| crystal | symmetry | method | result |
|---|---|---|---|
| Mg2MnHfO6 | R3 | r²SCAN+U | elastic constant C11 340 GPa; elastic constant C12 128 GPa; elastic constant C13 121 GPa; elastic constant C33 309 GPa; elastic constant C44 120 GPa; elastic constant C14 -1.9 GPa |
| arsenopyrite-type RhSb2 | - | r2SCAN | elastic constant C11 205 GPa; elastic constant C12 61.9 GPa; elastic constant C13 69.3 GPa; elastic constant C22 256 GPa; elastic constant C23 57.1 GPa; elastic constant C33 202 GPa |
| La8GaAl2 | C2/m | r2SCAN | elastic constant C46 1.8 GPa |
| AgIn3Se5 | P1 | r²SCAN+rVV10 | elastic constant C44 13.3 GPa; elastic constant C55 22.3 GPa; elastic constant C66 24.1 GPa; elastic constant C14 2.7 GPa; elastic constant C15 1.2 GPa; elastic constant C16 0.2 GPa |